First-principles data

formula  space group  case  theory  remark  result
ordered Ge0.1Si0.9  No. 82  -  DFT-PBE  -  bulk modulus K 86 GPa
Zr2HgN2  P4mm  -  DFT-PBE  -  electronic DOS in a window of about ±0.2 eV centered on the Fermi energy 0.417 states/eV per atom
ordered InP0.5As0.5  No. 156  -  GFN1-xTB (tight binding)  without LO-TO splitting  top zone-centre optical mode 328 cm^-1
ordered Sn0.75Ge0.25O2  No. 71  -  HSE06@PBE  -  calculated minimum vertical band gap 2.429 eV
Pb2ZrTiO6  No. 123  -  DFT-r2SCAN  -  hole effective mass m_h* harmonically averaged over directions 0.471 m_e
RhNiAl2  No. 123  ε_[001] = +2.4%, uniaxial  PW91  -  cell volume per atom 13.0 Å³/atom
Ge2O3  P21/c  -  DFT-r2SCAN  -  cell volume per atom 11.0 Å³/atom
CdZrBi2  No. 166  -  PET-OMat-S (machine-learned potential)  -  elastic constant C11 56.99 GPa; elastic constant C12 39.58 GPa; elastic constant C13 9.49 GPa; elastic constant C33 30.25 GPa; elastic constant C44 1.22 GPa